Computed values

formula  case  method  remark  result
O_i near the a-La$_2$O$_3$/a-SiO$_2$ interface  3.2 Å into the amorphous La2O3 from interface 1, bonded to 4 La + 1 O at charge +2, bonded to 4 La at charge -2  r²SCAN  one site in one model; includes a wider rearrangement of the stack; the defect moves or rebonds away from this site; not converged with the cell's size; its depth differs with its charge; the same calculation in HSE06 missed its lab check  effective correlation energy U (charge 0) 0.68 eV; effective correlation energy U (charge -1) -0.79 eV
V_Ga near the SiO$_2$/(1-100)-oriented GaN interface  3.4 Å into the GaN from interface 2, at a site bonded to 4 N  HISS  one site in one model; a broken-symmetry spin state; the same calculation in HSE06 missed its lab check  effective correlation energy U (charge 0) 0.38 eV
Sb_Si near the Si$_4$O$_5$N$_2$/Si(001) interface  1.2 Å into the amorphous Si4O5N2 from interface 2, at a site bonded to 1 N + 3 O  HISS  one site in one model; not converged with the cell's size; the same calculation in HSE06 missed its lab check  effective correlation energy U (charge 0) 0.39 eV
S substituting for O near the interface of amorphous HfO$_2$ on single-layer MoS$_2$  1.4 Å into the amorphous HfO2 from interface 2, at a site bonded to 3 Hf  TASK  one site in one model; a nearby site is lower; a lower state of another sort isn't counted; includes a wider rearrangement of the stack; the same calculation in HSE06 missed its lab check  effective correlation energy U (charge +2) 1.75 eV
interstitial H at the interfaces of Si$_3$N$_4$ on both polar surfaces of Al$_{0.25}$Ga$_{0.75}$N  2.0 Å into the amorphous Si3N4 from interface 2, the N face, (000-1), of Al0.25Ga0.75N against Si3N4, bonded to 1 N at charge +1, bonded to 1 N at charge -1  HSE06  one site in one model; includes a wider rearrangement of the stack; the defect moves or rebonds away from this site; the H stays a proton, with its electrons on the stack's own atoms; not converged with the cell's size; this method missed its lab check  effective correlation energy U (charge 0) -2.26 eV
V_O near the a-HfO$_2$/a-Al$_2$O$_3$ interface  0.1 Å into the amorphous Al2O3 from interface 1, at a site bonded to 1 Al + 2 Hf  TASK  one site in one model; a nearby site is lower; a lower state of another sort isn't counted; the same calculation in HSE06 missed its lab check  effective correlation energy U (charge 0) 1.13 eV
self-trapped holes (a peroxide at charge +2) in amorphous Ga-Zn oxide (Ga:Zn = 2:1)  on atoms within a few Å of an O site at the top of the valence band, originally bonded to Ga at 1.82 Å, Zn at 1.85 Å, Zn at 1.91 Å  HSE06 (relaxed in HSE06)  a learned potential made the glass; not checked against measurements, and a related check on crystals missed; one site in one model  effective correlation energy U -0.71 eV
nitrogen substituting for oxygen near the interface of amorphous HfO$_2$ on amorphous InGa$_3$Zn$_2$O$_8$  5.5 Å into the amorphous HfO2 from interface 1, at a site bonded to 4 Hf  HSE06  one site in one model; includes a wider rearrangement of the stack; this method missed its lab check  effective correlation energy U (charge +2) 0.90 eV; effective correlation energy U (charge +1) -0.51 eV; effective correlation energy U (charge 0) -0.04 eV
indium substituting for hafnium near the interface of amorphous HfO$_2$ on amorphous In$_3$GaZn$_2$O$_8$  0.7 Å into the amorphous HfO2 from interface 2, at a site bonded to 8 O  TASK  one site in one model; includes a wider rearrangement of the stack; involves a charge at which the stack's own anions bond to each other; the same calculation in HSE06 missed its lab check  effective correlation energy U (charge 0) -0.27 eV
O$_2$_i molecule in a-In-Ga-Zn-O at an In:Ga:Zn atomic ratio of 1:4:1  at a site beside a void where it rests at charge 0 as a triplet O2 molecule, with O bonded to no metal, and O bonded to In at 2.50 Å  HISS  a learned potential made the glass; not checked against measurements, and a related check on crystals missed; one site in one model  effective correlation energy U 0.10 eV
near-interfacial V_O center in the SiO$_2$ (amorphous)/β-Ga$_2$O$_3$(-201) stack  1.7 Å into the β-Ga2O3 from interface 1, at a site bonded to 3 Ga  HSE06  one site in one model; a nearby site is lower; a lower state of another sort isn't counted; not converged with the cell's size; this method missed its lab check  effective correlation energy U (charge +1) -0.30 eV
O_C defect near the polar-face SiO$_2$/4H-SiC interface  0.5 Å into the 4H-SiC from interface 1, the Si face, (0001), of 4H-SiC against SiO2, at a site bonded to 4 Si  HISS  one site in one model; its depth differs with its charge; the same calculation in HSE06 missed its lab check  effective correlation energy U (charge +1) 0.65 eV
Mo substituting for Al near the interface of amorphous Al$_2$O$_3$ on single-layer MoS$_2$  2.0 Å into the amorphous Al2O3 from interface 1, at a site bonded to 4 O  HISS  one site in one model; includes a wider rearrangement of the stack; the defect moves or rebonds away from this site; not converged with the cell's size; an unsure charge correction; the same calculation in HSE06 missed its lab check  effective correlation energy U (charge +2) 1.35 eV
O vacancy close to the GaN(0001)/Al$_2$SiO$_5$ interface  0.8 Å into the amorphous Al2SiO5 from interface 1, the Ga face, (0001), of GaN against Al2SiO5, at a site bonded to 2 Al + 1 Ga  TASK  one site in one model; a lower structure may be missing; the same calculation in HSE06 missed its lab check  effective correlation energy U (charge +1) 0.34 eV
O interstitial in low-density amorphous InGaZnO$_4$ (5.24 g/cm³)  at a site where it rests at charge 0 as a peroxide ion, with O bonded to Ga at 1.93 Å, Zn at 2.25 Å, In at 2.48 Å, and O bonded to Zn at 2.11 Å, In at 2.15 Å, Zn at 2.38 Å  HISS  a learned potential made the glass; not checked against measurements, and a related check on crystals missed; a single hole may be bound too weakly; one site in one model; includes a lasting rearrangement of the glass; a lower form of another sort isn't counted  effective correlation energy U -1.13 eV
V_Si near the SiO$_2$/Si$_{0.25}$Ge$_{0.75}$(001) interface (Si$_{0.25}$Ge$_{0.75}$ strain-relaxed)  2.4 Å into the Si0.25Ge0.75 from interface 1, at a site bonded to 2 Ge + 2 Si  TASK  one site in one model; includes a wider rearrangement of the stack; not converged with the cell's size; the same calculation in HSE06 missed its lab check  effective correlation energy U (charge -1) 0.45 eV